When a Ga atom (bonded to 5 O; 2.60 Å from the defect) at interstitial H (charge +1; as a hydroxyl; nearest metals Ga at 2.3 Å, Zn at 2.5 Å, Zn at 2.6 Å, Ga at 2.6 Å and Zn at 2.8 Å) in amorphous InGaZnO4 (cooled at 270 K/ps) is calculated with HSE06 on r²SCAN geometries (remark: such values missed their lab check; a learned potential made the glass; includes a lasting rearrangement of the glass), the quadrupole interaction constant C_Q of the ⁷¹Ga nucleus is 13.6 MHz.